First-principles data

At the r2SCAN, averaged at 300 K, over all directions level, K2SnSi3O9·H2O (P212121) shows a mean hole mass of 9.78 mₑ.